1. O at the asymmetric grain boundary (Σ75, 52.2°, (3 $\bar{4}$ 0)/(2 $\bar{1}$1 10)) in face-centered cubic Rh, lowest arrangement found, 1.85 solute atoms per nm²: DFT (r2SCAN) (remark: not checked against measurements; the solute changed the boundary's structure) segregation energy from its most stable site in bulk Rh (negative if bound) (mean per solute atom) -1.84 eV